Compound  Symmetry  System  Theory  Result
orthorhombic YRu2CP  Cmcm, No. 63  (100) surface plane, film 7.5 angstroms in thickness  DFT-r2SCAN  avg. NN distance r_NN 2.094 Å; film thickness t from the outermost nuclear positions 5.864 Å; closest atom–atom distance 1.823 Å
YbFe2Ge2  I4/mmm  (100) surface, 5.8 Å film  DFT-PBEsol  avg. NN distance r_NN 2.430 Å; film thickness t from the outermost nuclear positions 4.203 Å; closest atom–atom distance 2.254 Å
tetragonal Y4ScCu5  P4/mmm, No. 123  (101) surface plane, film 13.3 angstroms in thickness  DFT-r2SCAN  avg. NN distance r_NN 2.791 Å; film thickness t from the outermost nuclear positions 12.41 Å; closest atom–atom distance 2.618 Å
tetragonal TaPt  P4/nmm, No. 129  (110) surface plane, film 9.4 angstroms in thickness  DFT-r2SCAN  avg. NN distance r_NN 2.617 Å; film thickness t from the outermost nuclear positions 7.115 Å; closest atom–atom distance 2.597 Å
tetragonal Sc2MoGa5  I4mm, No. 107  (100) surface plane, film 6.1 angstroms in thickness  DFT-r2SCAN  avg. NN distance r_NN 2.602 Å; film thickness t from the outermost nuclear positions 5.392 Å; closest atom–atom distance 2.436 Å
monoclinic Sb3Te2Se2  C2/m, No. 12  (110) surface plane, film 12.2 angstroms in thickness  DFT-r2SCAN  avg. NN distance r_NN 2.768 Å; film thickness t from the outermost nuclear positions 10.66 Å; closest atom–atom distance 2.637 Å
Ti3Se4  C2/m  (010) surface, 3.5 Å film  DFT-r2SCAN  avg. NN distance r_NN 2.497 Å; film thickness t from the outermost nuclear positions 2.500 Å; closest atom–atom distance 2.496 Å
orthorhombic ordered YSc0.5In0.5N2  Pmm2, No. 25  (110) surface plane, film 8.4 angstroms in thickness  DFT-HSE06  avg. NN distance r_NN 2.216 Å; film thickness t from the outermost nuclear positions 6.662 Å; closest atom–atom distance 2.044 Å
Ni8In  I4/mmm  (110) surface, 10.7 Å film  DFT-r2SCAN  avg. NN distance r_NN 2.432 Å; film thickness t from the outermost nuclear positions 9.080 Å; closest atom–atom distance 2.381 Å
monoclinic TaV2N  C2/m, No. 12  (010) surface plane, film 6.5 angstroms in thickness  DFT-r2SCAN  avg. NN distance r_NN 2.023 Å; film thickness t from the outermost nuclear positions 4.606 Å; closest atom–atom distance 1.947 Å
Sc2TiO5  Cmcm  (001) surface, 15.0 Å film  DFT-HSE06  avg. NN distance r_NN 1.942 Å; film thickness t from the outermost nuclear positions 13.21 Å; closest atom–atom distance 1.733 Å
monoclinic TaTe3  P2_1/m, No. 11  two-dimensional (2D) nanosheet, 2-layer  r²SCAN+D3(BJ)  avg. NN distance r_NN 2.853 Å; geometric thickness (center to center of the outermost atoms) 16.46 Å; mean interlayer distance 8.923 Å